Calculated properties

formula  symmetry  case  theory  remark  result
GePt₂  P31m, no. 157  point defect Sb_Pt (10-fold site), 1 of 18 replaced  r²SCAN  -  substitution energy 1.05 eV
PtN2  Pa-3  (001) surface, 7.2 Å film  PET-MAD-S 1.6 (machine-learned potential)  -  surface energy -0.18 J/m2
HfZrS2Se2  P21/m  sheet, 1 layer  r²SCAN+D3(BJ)  -  cleavage energy 0.33 J/m2
F₄O₂Rb₂Te (1 0 1)  I4/m, no. 87  film thickness 15.3 Å  HSE  -  ionization energy 7.56 eV
Pb₃Se₃SnTe (1 1 0)  P4mm, no. 99  film thickness 15.7 Å  TPSS  -  ionization energy 4.09 eV
gillardite (Cl₂Cu₃H₆NiO₆)  -  point defect Hᵢ[0], supercell of 36 atoms  r²SCAN  -  density of states within about 0.4 eV of the Fermi level 0.107 states/eV per atom; spin polarisation near the Fermi level -48.96 %; net spin moment of the cell 9 μB; largest spin moment on one atom 1.694 μB
Ga₃Ge₂NiSc₃ (10-10)  P-62m, no. 189  film thickness 5.7 Å  GGA-PBEsol  -  work function 3.77 eV
CoFeNi₄  Pmm2, no. 25  -  PET-OMat-S (machine-learned potential)  without LO-TO splitting  highest zone-center phonon frequency 275 cm-1